DFT results

Crystal & Space group & Functional & Remark & Formation energy from the elements [eV per atom] & experimental value \\
\hline
rhombohedral KSbTe$_{2}$ & R3m & DFT (PBEsol) & - & -0.50 & - \\
Cu4TiSe4 & I-42m & DFT (PBEsol) & - & -0.48 & - \\
orthorhombic Y$_{2}$AuGe & Amm2 & DFT (r2SCAN) & - & -1.01 & - \\
In2Al3P2As3 & R3m & AM05 & doubtful: it includes the strain energy of another functional's geometry & -0.32 & - \\
Ga2TeS4 & C2/m & rVV10 & - & -0.54 & - \\
cubic Cu$_{6}$SnWSe$_{8}$ & F$\bar{4}$3m & PET-MAD-S 1.6 (machine-learned potential) & - & -0.37 & - \\
W3NbGeSi7 & P4mm & hybrid DFT (HSE06) & doubtful: it includes the strain energy of another functional's geometry & -0.36 & - \\
tetragonal Tl$_{2}$MnSnS$_{4}$ & I$\bar{4}$2m & N12 & - & -0.32 & - \\
orthorhombic Hf$_{2}$Ti$_{2}$N$_{4}$SO & Amm2 & SevenNet-0 (machine-learned potential) & - & -1.72 & - \\
Sc2InAlN4 & Cmmm & DFT (r2SCAN) & - & -1.35 & - \\
HfZrPb4 & P-1 & PET-OMAD-S (machine-learned potential) & - & -0.01 & - \\
CuZnHgBO4 & I-4 & MS1 & doubtful: it includes the strain energy of another functional's geometry & -1.16 & - \\
CdZn4Se4Te & Imm2 & DFT (r2SCAN) & - & -0.75 & - \\
InGaPSb & Pmm2 & DFT (PBEsol) & - & -0.12 & - \\
rhombohedral SnGe$_{4}$SSe$_{4}$ & R3m & DFT (PBEsol) & - & -0.29 & - \\
tetragonal YCrSi & P4/nmm & mBEEF & not the ground state; doubtful & -0.26 & - \\
Ti6Zn2C & P-62m & r²SCAN+SOC & - & -0.28 & - \\
trigonal TaNb$_{3}$C$_{2}$P$_{2}$ & P3m1 & DFT (PBEsol) & - & -0.89 & - \\
BaYAu2 & P4/mmm & PET-OMat-S (machine-learned potential) & - & -0.76 & - \\
trigonal GaAl$_{5}$N$_{6}$ & P31m & hybrid DFT (HSE06) & doubtful: it includes the strain energy of another functional's geometry & -1.40 & - \\
NiPdAu2Sb8 & I4/mmm & MACE-MPA-0 (machine-learned potential) & - & -0.05 & - \\
rhombohedral CsKS & R$\bar{3}$m & SCAN & doubtful: it includes the strain energy of another functional's geometry & -1.24 & - \\
cubic BaSrMgMoO$_{6}$ & F$\bar{4}$3m & DFT (LDA) & - & -3.16 & - \\
monoclinic NaAuPbSe$_{2}$ & P2/c & AM05 & doubtful: it includes the strain energy of another functional's geometry & -0.54 & - \\
cubic LiMgHgSb & F$\bar{4}$3m & DFT (LDA) & - & -0.41 & - \\
rhombohedral Mg$_{3}$ZnSi$_{2}$O$_{8}$ & R$\bar{3}$m & RPA@r²SCAN & - & -2.89 & - \\
tetragonal ordered ScW$_{0.5}$Mo$_{0.5}$ & P4mm & PET-OMat-S (machine-learned potential) & - & 0.05 & - \\
AlGaO$_6$Si$_2$ & P31m, trigonal & DFT (r2SCAN) & - & -2.64 & - \\
tetragonal Au$_{2}$ZnGeTe$_{4}$ & I$\bar{4}$ & r²SCAN+SOC & - & -0.15 & - \\
Cu2GeTe3 & P31m & hybrid DFT (HSE06) & doubtful: it includes the strain energy of another functional's geometry & -0.11 & Cu2GeTe3 (phase not stated): formation enthalpy -92 kJ/mol (298 K, EMF) \\
trigonal Ga$_{4}$P$_{2}$AsSb & P3m1 & hybrid DFT (HSE06) & - & -0.37 & - \\
trigonal SiC$_{3}$ & P31m & PET-OMAD-S (machine-learned potential) & - & 0.29 & - \\